At the evGW0@r2SCAN level, ordered Sn2HgS1.5Te1.5 (space group Pm) shows a strong optical absorption onset E_onset at 10 μm⁻¹ of 1.456 eV, a power reflection coefficient at 589 nm of 50.96 %, a refractive index at 589 nm of 4.299, an extinction coefficient κ (λ = 589 nm) of 2.643, a refractive index at 193 nm of 1.308 and an extinction coefficient κ (λ = 193 nm) of 1.761.

At the r2SCAN+SOC level, a substitutional Mn impurity at the Co site in Co2AlSi2 (space group P-3m1) (substituted fraction x = 1/12) shows a density of states within about 0.4 eV of the Fermi energy of 0.430 states/eV per atom.

According to r2SCAN+D3(BJ)-ATM, a neutral Hf-on-Sb antisite in Hf5CuSb3 (space group P63/mcm) (36-atom cell) has a density of states within about 0.4 eV of the Fermi energy of 0.571 states/eV per atom.

According to r²SCAN, K2BF6 (space group Cm) has an atomic volume of 14.6 A^3/atom.

At the MS-PBEl level, W4Mo2C3 (space group Cm) shows a density of states within about 0.4 eV of the Fermi energy of 0.564 states/eV per atom.

At the GGA-PBEsol level, a (100)-oriented surface of ZnIn5Ga4 (space group C2/m) (film 8.4 angstroms in thickness) shows a work function of 4.07 eV.

According to r2SCAN+D3(BJ), a substitutional Cl impurity at the O site in BaSr3Sb2O (space group I4mm) (substituted fraction x = 1/5) has a ΔE_sub of 2.76 eV.

According to HISS, a (100) film of Pd7In (about 8 Å thick, with Cd for the outermost In) has a density of states within about 0.2 eV of the Fermi energy of 0.588 states/eV per atom.

According to r2SCAN+D3(BJ), AgP2F12 (space group P-1) (remark: doubtful: the average over energy may be far from the value at the Fermi level itself, and can even change the other way) has a density of states within about 0.4 eV of the Fermi energy of 0.197 states/eV per atom.

According to DFT-LDA, a substitutional Cl impurity at the Te site (next to 2 Hg and 2 Zn) in ordered Hg0.5Zn0.5Se0.25Te0.75 (space group P-4m2) (substituted fraction x = 1/12) (remark: doubtful: it includes the strain energy of another functional's geometry) has a ΔE_sub of 0.02 eV.

At the HSE level, Ti3AlC (space group R-3m) shows a density of states within about 0.4 eV of the Fermi energy of 0.456 states/eV per atom.

According to r2SCAN+D3(BJ)-ATM, a (010)-oriented surface of TaVGe (space group Pnma) (film 6.8 angstroms in thickness) has a work function of 4.22 eV.

According to r²SCAN, a substitutional Nb impurity at the Ta site in La2TaIr3Si4 (space group P-4m2) (substituted fraction x = 1/4) has a ΔE_sub of -0.11 eV.

At the DFT-LDA level, KBiSTe (space group R3m) shows an average electron effective mass of 0.16 m₀.

According to DFT-LDA, a (10-10)-oriented surface of Zr6CO2 (space group P-31m) (film 4.9 angstroms in thickness) has a density of states within about 0.2 eV of the Fermi energy of 0.961 states/eV per atom.

According to AM05, a substitutional Ag impurity at the Cd site in ordered CdSiP0.5As1.5 (space group C2) (substituted fraction x = 1/8) has a calculated largest eigenvalue gap in the neighborhood of the Fermi level of 1.006 eV and a calculated energy gap between occupied and unoccupied states of 0.000 eV.

At the HSE06+D3(BJ) level, a sheet of TaPt2S2Se4 (space group Cm) (1L nanosheet) (remark: doubtful) shows a density of states within about 0.2 eV of the Fermi energy of 0.305 states/eV per atom.

At the GGA-PBEsol level, the (010) surface of P4N6O (space group Pnnm) (6.9 Å film) shows a surface energy σ of 1.10 J/m2.

According to rev-vdW-DF2, a substitutional Sn impurity at the Bi site in Hf6VBi2 (space group P31m) (substituted fraction x = 1/6) has a density of states within about 0.4 eV of the Fermi energy of 0.797 states/eV per atom.

According to r2SCAN+rVV10, Mn substituting for Ag in MgAg2SnSe4 (space group I-42m) (1 in 10) (remark: doubtful: the moment doesn't fit the electron count, so bands are partly filled on this k-mesh) has a calculated largest eigenvalue gap in the neighborhood of the Fermi level of 0.337 eV and a calculated energy gap between occupied and unoccupied states of 0.000 eV.

According to GFN1-xTB (tight binding), AlGa4NP4 (space group Cm) has a v_L (polycrystal) of 5.829 km/s, an isotropic aggregate V_S of 3.305 km/s and a Debye temperature (elastic) of 401.6 K.

At the DD-r2SCANH level, a neutral Sc vacancy in Sc2MoO6 (space group P42/mnm) (36-atom cell) shows a calculated energy gap between occupied and unoccupied states of 2.410 eV, a net spin magnetization integrated over the cell of 1 Bohr magnetons and a maximum site-projected spin moment of 0.977 Bohr magnetons.

At the GGA-PBEsol level, a (111)-oriented surface of Ni8N (space group Fm-3m) (film 12.3 angstroms in thickness) shows a magnetic moment of 0.29 μ_B/atom.

According to r²SCAN, Ca3La3Sn4 (space group Amm2) has a cell length a of 4.760 Å, a lattice parameter b of 11.69 Å and a unit-cell parameter c of 11.68 Å.

According to r²SCAN, a substitutional Sn impurity at the In site in Ni9InSb2 (space group P4/mmm) (substituted fraction x = 1/4) has a cell length a of 3.691 Å, a unit-cell parameter c of 11.06 Å, a ⟨d_NN⟩ (dopant site, 12-fold coordination) of 2.614 Å and a relative change in volume per atom of -0.011 %.

According to PBEsol+DMFT, YNi4As2 (space group P42/mnm) has a maximum long-time d-shell magnetic moment in the paramagnetic phase of 0.104 Bohr magnetons and a highest instantaneous on-site magnetic moment of the d electrons of 1.002 Bohr magnetons.

At the rMS-RPBEl level, a substitutional Bi impurity at the Cu site in CuInTe2 (space group I-42d) (substituted fraction x = 1/8) (remark: doubtful: it includes the strain energy of another functional's geometry) shows a ΔE_sub of 2.12 eV.

At the HSE level, a neutral Ti-on-Ga antisite in Ti5InGa2 (space group I4/mcm) (32-atom host supercell, chemical potentials taken from the elemental phases) (remark: doubtful: it includes the strain energy of another functional's geometry) shows an E_form of 1.18 eV.

According to GGA-PBEsol, MgNbZn2 (space group P4/mmm) has a stiffness matrix element C13 of 81.79 GPa, a stiffness matrix element C33 of 112.7 GPa, a stiffness matrix element C44 of 100.6 GPa, a VRH Poisson's ratio of 0.270, a v_L (polycrystal) of 5.154 km/s and an isotropic aggregate V_S of 2.895 km/s.

At the r2SCAN0 level, a substitutional N impurity at the O site in Rb2PuO2Cl4 (space group C2/m) (12.5% N doping) shows a net spin magnetization integrated over the cell of 7 Bohr magnetons and a maximum site-projected spin moment of 2.307 Bohr magnetons.

At the PET-OMat-S (machine-learned potential) level, BaAu2GaGe (space group P4/nmm) shows a stiffness matrix element C44 of 27.77 GPa, a VRH Poisson's ratio of 0.344, a v_L (polycrystal) of 3.030 km/s, an isotropic aggregate V_S of 1.478 km/s and a Debye temperature (elastic) of 172.5 K.

At the DFT-LDA level, a (11-20)-oriented surface of Ca2BiSb (space group R3m) (film 4.9 angstroms in thickness) (remark: doubtful: it includes the strain energy of another functional's geometry) shows a surface energy σ of 0.70 J/m2.